First-principles data

At the GGA-PBE level, monoclinic Li₆LaYSb₄ (P2/m) shows an average distance from the Sb site to its 10 nearest neighbors of 3.046 Å.